Simulation summary

Hf solute in titanium monosilicide (TiSi) in Pnma, #62 (Δμi ≤ 0 and vacancy E_f ≥ 0 as the only bounds on the rich limits, no limits from other compounds) was studied in r2SCAN (remark: this method missed its lab check), where its activation energy for Ti-vacancy-mediated diffusion at equilibrium under Ti-rich conditions, referenced to the most stable site equals 6.88 eV and its Q (V_Ti mechanism, equilibrium, Si-rich, from the most stable site) equals 5.27 eV.
one Sr atom on free-standing monolayer 1T-ZrS2 with one S vacancy in the upper face was studied in HSE06+rVV10 on r2SCAN+rVV10 geometries (remark: not checked against measurements; assumes that the spin changes freely), where its through-sheet diffusion barrier from above, starting at the landing site equals 3.44 eV, its penetration barrier from below, relative to the landing site equals 3.44 eV and its energy barrier for passing through the monolayer from its lowest-energy site equals 3.56 eV.
Within HSE06, a defect pair of an O vacancy defect and a Lu substitutional on Hf in monoclinic hafnium(IV) oxide (charge 0, spin 1/2, on the O site with 3 Hf at a mean 2.08 Å, about C1 symmetry, nucleus: Hf with 7 O at 2.04 to 2.25 Å, 3.38 Å from the atom with the most spin) (remark: hardly checked against measurements for such a metal; the orbital term is left out, and may be large; the isotropic part lacks core polarization) is found to have an isotropic hyperfine coupling constant of ¹⁷⁷Hf of 16.4 MHz and an axial part (A∥ − A_iso)/2 of the ¹⁷⁷Hf hyperfine tensor of 0.44 MHz.
The reaction N-SiH2(NEt2)* + NH2 → N-SiH(NH2)(NEt2)* + H (ligand's substitution by a radical; following N-H* + SiH2(NEt2)2 → N-SiH2(NEt2)* + HNEt2; the grafted Si is bonded to one NH of the surface) on β-Si3N4(0001) terminated with 6.0 NH2 and 6.0 NH groups per nm² (1.50 nm² supercell) was studied in transition-state theory on RPBE//r2SCAN+rVV10 (remark: not checked against measurements; a barrierless path may exist; a higher saddle may lie on the way; a lower path may exist), where its log10 of the reaction rate per free site in s⁻¹ from the gas at 1 Torr and 100 °C equals -2.1, its log10 of the reaction rate per free site in s⁻¹ from the gas at 1 Torr and 200 °C equals -1.1, its log10 of the reaction rate per free site in s⁻¹ from the gas at 1 Torr and 300 °C equals -0.5 and its log10 of the reaction rate per free site in s⁻¹ from the gas at 1 Torr and 400 °C equals 0.0.
Within r2SCAN+rVV10, the band of the antisymmetric deformation of CH3 bonded to N (the lower in wavenumber of 2 such; 2 modes per cell) at the reacting site before the step NMe2* → MeN=CH2* + H* (earlier: NMe2 is adsorbed alone) on clean Mo(110) (1.1 nm² surface cell) (remark: not checked against measurements) is found to have an integrated IR absorption intensity per cell, polarised along the surface normal of 0.0 km/mol.
gaseous Ir(PF3) (name: (trifluorophosphine)iridium) was studied in binary-encounter-Bethe (BEB) theory on G0W0 levels//ωB97X-D3(BJ) (remark: not checked against measurements), where its maximum of the total ionization cross section σ_ion(E) for electron collisions equals 13.6 Å² and its electron energy at the peak of the ionisation cross section equals 84 eV.
Nb randomly substituted for Sc in scandium trialuminide (Al3Sc) in Pm-3m, #221 (2.9 defects per 100 lattice sites, i.e. 12% of the Sc sublattice, static lattice, directionally averaged) was studied in PBEsol + Kubo-Greenwood (remark: the extrapolation to zero broadening is over 20% unsure), where its ρ0 equals 15.1 μΩ·cm and its ρ_res/c (c = defect concentration) equals 5.2 μΩ cm per % of sites.
A defect pair of a Zr substitutional on Y and a Ca substitutional on Y in cubic yttrium sesquioxide in Ia-3, #206 (-1 charge state, spin-1/2, at Y sites with 6 and 6 O neighbors at average distances of 2.28 and 2.28 Å respectively, near-C1 symmetry) was studied in HSE06, where its summed spin population Σρ(Ca) equals 0.00 electrons, its summed spin population Σρ(O) equals 0.40 electrons, its summed spin population Σρ(Y) equals 0.37 electrons and its summed spin population Σρ(Zr) equals 0.23 electrons.
Within HSE06 on r2SCAN+rVV10 geometries, wz-ZnS with a cation-site Cd concentration of 50% (stress-free, single Zn24Cd24S48 special quasirandom structure, lowest-barrier path found without constraints for polarization reversal in 48 formula units) is found to have a theoretical band gap (at the transition state) of 2.69 eV.
A C atom (in C3H9Si; bonded to 3 H and Si; one of 3 alike) of reacted SiMe3Cl (split into C3H10OSi (with OH from the slab, with no bond to the surface) and Cl (on Ga)) on GaN(10-10) surface with every topmost Ga capped by one OH and every topmost N by one H (at a coverage of 1.01/nm²) was studied in r2SCAN ΔSCF on r2SCAN+rVV10 geometries (remark: its lab check passed, but had no case like this; other products may be lower), where its C 1s BE (vs. E_vac of the adsorbate-free surface, one-point calibration to experiment) equals 288.77 eV.
Within PBEsol on rescaled r2SCAN geometries, a free-standing 1.13 nm thick (112) film of NbAs in I41md (10 atomic layers, unlike faces with the top one Nb-terminated, with 3.2 F atoms/nm² adsorbed in an ordered layer on the top face, 300 K, current along [1-10]) (remark: not checked against measurements; functionals differ widely on its moments) is found to have a Sharvin conductance per unit width with EF shifted by -0.2 eV of 2.11 G₀/nm, a Sharvin conductance per unit width with EF shifted by -0.1 eV of 2.80 G₀/nm, a Sharvin conductance per unit width with EF shifted by +0.1 eV of 3.46 G₀/nm and a Sharvin conductance per unit width with EF shifted by +0.2 eV of 3.39 G₀/nm.
Within ωB97M-V//r2SCAN+rVV10, the reaction O-TiF3* + H2O → O-TiF2(OH)* + HF (co-reactant's ligand exchange; following O-H* + TiF4 → O-TiF3* + HF; the grafted Ti is bonded to one O and one OH of the surface) on hydroxylated anatase TiO2(001) with 4.7 terminal OH/nm² (1.28 nm² supercell) (remark: r2SCAN+rVV10 missed its lab check on barriers) is found to have an activation barrier from the adsorbed state of 0.88 eV, a transition-state energy relative to the separated reactants of 0.17 eV, an Eb,rev referenced to the adsorbed products of 0.09 eV and a ΔE‡_overall, largest rise from any state to a subsequent one, desorption step included of 1.17 eV.
Within DD-PBE0 on HSE06 geometries, a Co substitutional on Al in 2H-aluminium nitride (charge 0, spin 2, about Cs symmetry, nucleus: Co with 4 N at 1.93 to 1.96 Å, part of the defect and with the most spin) (remark: not checked against measurements) is found to have a CQ(⁵⁹Co) of 206 MHz.
Within r2SCAN on r2SCAN+rVV10 geometries, a Cl atom (bonded to Al, and to Ge of the surface) of intact adsorbed AlCl3 on bare Ge(100), with buckled dimers (p(2×2)) (coverage 0.78 per nm²) is found to have a Bader atomic charge q(Cl) in the electronic ground state of -0.71 e, a QTAIM charge of Cl in the presence of the core hole, including the hole's charge of -0.04 e and a screening electrons gained by the adsorbate with the core hole (Bader count, which overstates charge transfer) of 0.31.
Within PBEsol, the band of the Si-C stretch of CH2 bonded to C and Si (mixed with the skeletal bend at Si bonded to C, two Cl and O; symmetric Si-O stretch of O bonded to two Si; one mode per cell) at the reacting site after the step O-H* + Si(nPr)Cl3 → O-Si(nPr)Cl2* + HCl on amorphous SiO2 surface with 4.1 OH groups per nm² (1.5 nm² surface cell) (remark: one small patch, and a learned potential made the glass; the product may have lower forms) is found to have a d_avg of the bonds involved in the stretching mode of 1.844 angstrom.
An ordered monolayer of the carboxylic acid C7HF5O2 (R-COOH → RCOO* + ½ H2, R = pentafluorophenyl) on clean Ir(111) (molecular coverage 3.14 nm⁻², 2 per periodic cell) was studied in r2SCAN+rVV10 on rev-vdW-DF2 geometries (remark: not checked against measurements), where its Φ_bare equals 5.64 eV.
A defect pair of an O vacancy defect and a W substitutional on Hf in ordered Hf0.5Zr0.5O2 in Pc, #7 (polar orthorhombic phase, Hf and Zr in alternate (001) planes, charge -1, spin 1/2, on the O site with 1 Hf and 2 Zr at a mean 2.11 Å, about C1 symmetry, nucleus: O with 2 Zr at 2.10 to 2.17 Å, 1 Hf at 2.18 Å and 1 W at 2.28 Å, 2.28 Å from the atom with the most spin) was studied in HSE06 (remark: this charge is never the stable one; the ground state is unsure), where its a_iso(¹⁷O) equals -2.61 MHz, its ¹⁷O anisotropic hfi parameter (A∥ − a)/2 equals -3.17 MHz, its nuclear quadrupole coupling constant of ¹⁷O equals -2.20 MHz, its EFG asymmetry parameter η equals 0.48, its spin density integrated over the atom's Voronoi cell equals 0.025 electrons and its local p-channel spin population (PAW-sphere projection) equals 0.005 electrons.
Within ωB97X-D3(BJ), the prereaction complex for gas-phase formation of RhH2(SH)(CO)3 from RhH(CO)3 and H2S by oxidative addition (OA) (multiplicity = 1) is found to have a distance between the S and H atoms whose bond is broken in the reaction of 1.34 angstrom, a Mayer bond order (MBO) of the S–H bond cleaved during the reaction of 0.96, a Rh–S separation for the bond created by the reaction of 2.50 angstrom, a MBO(Rh–S) for the bond formed during the reaction of 0.47, a Rh–H separation for the bond created by the reaction of 3.10 angstrom and a MBO(Rh–H) for the bond formed during the reaction of 0.00.
Within ωB97X-D3(BJ), the gas-phase ligand exchange SnH3Cl + SiH4 → SnH4 + SiH3Cl is found to have a length of the reacting Sn–Cl bond in the first reactant of 2.32 angstrom, a Sn–Cl Mayer bond order in the first reactant (reacting bond) of 0.94, a q(Sn) (Hirshfeld, reactant 1) of 0.45 e, a bond distance d(Si–H) (reactant 2, reacting bond) of 1.48 angstrom, a second-reactant Mayer bond order for the Si–H bond that undergoes reaction of 0.96 and a q_Hirshfeld(Si) in reactant 2 of 0.29 e.
Within HSE06, a defect pair of a Sb substitutional on Ge and a Ga substitutional on Ge in rutile germanium(IV) oxide (ground-state configuration in each charge state) (remark: not checked against measurements) is found to have a formation energy relative to the unstrained crystal at -1.5% hydrostatic volume strain, defect charge 0 of 210 meV, a formation energy relative to the unstrained crystal at +1.5% hydrostatic volume strain, defect charge 0 of -200 meV, a change in defect formation energy at -2% biaxial strain in the (001) plane for charge state 0 of 323 meV, a change in defect formation energy at +2% biaxial strain in the (001) plane for charge state 0 of -248 meV, a ΔEf (q = 0) at -1% strain under uniaxial stress along [100] of 38 meV and a ΔEf (q = 0) at +1% strain under uniaxial stress along [100] of -40 meV.
Within PBEsol (partly with r2SCAN force constants) + T-matrix and Boltzmann transport, the Mg interstitial in alpha-gallium sesquioxide in R-3c, #167 (defects of charge +2 at 1 × 10²⁰ cm⁻³, no scattering by free electrons or holes) (remark: the same calculation in r2SCAN missed its lab check on dopants that give free carriers; the defect's scattering is probably a little low) is found to have an average phonon-defect relaxation rate 1/τ at 1.5 THz, force-constant change only of 4.9 ns⁻¹, an average phonon-defect relaxation rate 1/τ at 2 THz, force-constant change only of 17 ns⁻¹, an average phonon-defect relaxation rate 1/τ at 3 THz, force-constant change only of 150 ns⁻¹, an average phonon-defect relaxation rate 1/τ at 4 THz, force-constant change only of 130 ns⁻¹, an average phonon-defect relaxation rate 1/τ at 6 THz, force-constant change only of 130 ns⁻¹ and an average phonon-defect relaxation rate 1/τ at 8 THz, force-constant change only of 190 ns⁻¹.
Within HISS, interstitial O near the interface of Al2O3 on 4H-SiC(0001) (0.4 Å into the amorphous Al2O3 from interface 2, the C face, (000-1), of 4H-SiC against Al2O3, bonded to 1 C + 2 Si at charge +2, bonded to 1 Al + 1 C at charge -2) (remark: one site in one model; shallow levels aren't counted; includes a wider rearrangement of the stack; involves a charge that breaks a bond of the interface's own; its depth differs with its charge) is found to have a stable charge state at the VBM of 4H-SiC of 2 e and a stable charge state at the CBM of 4H-SiC of -2 e.
One impact of a neutral 5 eV Cl atom on single free layer of graphene (incident along the normal, aimed at a point 0.1 Å from the highest C atom, on a line that passes 0.10 Å from C at the top and 1.36 Å from C at the top, slab at 0 K, depths below the host's highest atom, negative above it) was studied in r2SCAN molecular dynamics (remark: one trajectory, not a mean), where its shortest projectile–atom distance in the 104.2 fs snapshot equals 3.73 angstrom.
an extra Ir atom in amorphous GeSe (charge +3, Fermi level at mid-gap, mean over cells' lowest sites) was studied in DD-PBE0 on r2SCAN geometries (remark: not checked against measurements; a learned potential made the glass), where its solution energy (atomic Ir reference) equals -6.82 eV.
solid Gd(C11H21Si2)3 (C11H21Si2 has SMILES C[Si](C)(C)c1cc[c-]([Si](C)(C)C)c1) (molecular solid in P21/c, primitive cell of 4 formula units, assumed to pack like the corresponding yttrium compound) was studied in r2SCAN-D4//rev-vdW-DF2 (remark: the same calculation in rev-vdW-DF2 missed its lab check on differences between like compounds), where its ΔE_sub (static, no vibrations) equals 153.1 kJ mol⁻¹, its ΔH_subl at 298 K (est., static energy less 2RT) equals 148.2 kJ mol⁻¹ and its dispersion component (D4) of the static energy of sublimation equals 121.4 kJ mol⁻¹.
Within r2SCAN, an extra Ar atom in amorphous Ta2N (in one cell, at the most stable site, with nearby atoms Ta 2.55, N 2.60, Ta 2.64, N 2.65, Ta 2.69, N 2.73, N 2.80, Ta 3.01, Ta 3.05, Ta 3.20 Å away) (remark: a most stable site has a host atom moved to another place, and a lower one may have been missed; a learned potential made the glass) is found to have an Ar Bader charge of -0.18 e, an approximate partial volume of Ar of 19.9 Å^3 and a largest displacement magnitude among host atoms (on N) of 2.15 angstrom.
A defect pair of the Cu interstitial and a N substitutional on O in corundum (aluminum(III) oxide) (charge +2, spin 1, about C1 symmetry, nucleus: O with 4 Al at 1.86 to 1.99 Å, 4.59 Å from the atom with the most spin) was studied in HSE06, where its a_iso(¹⁷O) equals -4.41 MHz, its ¹⁷O anisotropic hfi parameter (A∥ − a)/2 equals -2.08 MHz, its nuclear quadrupole coupling constant of ¹⁷O equals 2.41 MHz, its EFG asymmetry parameter η equals 0.51, its spin density integrated over the atom's Voronoi cell equals 0.023 electrons and its atomic s spin population ρs (PAW sphere) equals 0.001 electrons.
Cleavage on the (110) plane of BeTe in F-43m (cut between atomic planes 2.00 Å apart, with Be and Te outermost on both sides) was studied in r2SCAN, where its traction at a rigid opening displacement of 1.4 Å equals 5.92 GPa, its traction at a rigid opening displacement of 1.9 Å equals 2.91 GPa, its traction at a rigid opening displacement of 2.6 Å equals 1.10 GPa and its traction at a rigid opening displacement of 3.6 Å equals 0.28 GPa.
Nb_4 cluster on the clean W-terminated WC(0001) surface (unreacted with the surface) was studied in r2SCAN+rVV10 (remark: this method missed its lab check), where its total energy difference, heaped or upright configuration minus flat-lying configuration equals 0.89 eV.
gaseous Ge(SH)2 (name: bis(sulfanyl)germanium) was studied in binary-encounter-Bethe (BEB) theory on G0W0 levels//ωB97X-D3(BJ) (remark: this method missed its lab check), where its maximum of the total ionization cross section σ_ion(E) for electron collisions equals 12.7 Å².
planar-constrained hexagonal h-ZnS with 50% of the cations replaced by Mg (cell and ions relaxed to zero stress, single Zn24Mg24S48 SQS cell) was studied in LDA (remark: not checked against measurements), where its unit-cell parameter a equals 4.079 angstrom and its unit-cell parameter c equals 5.365 angstrom.
An In atom (bonded to 6 O; 2.80 Å from the defect) at interstitial H (charge +1; as a hydroxyl; nearest metals Ga at 2.4 Å, In at 2.6 Å, In at 2.7 Å, In at 2.8 Å and In at 3.1 Å) in amorphous In-Ga oxide (In:Ga = 3:1) was studied in HSE06 on r2SCAN geometries (remark: such values missed their lab check, which had only other elements; a learned potential made the glass), where its C_Q (e²qQ/h) of ¹¹⁵In equals -252 MHz.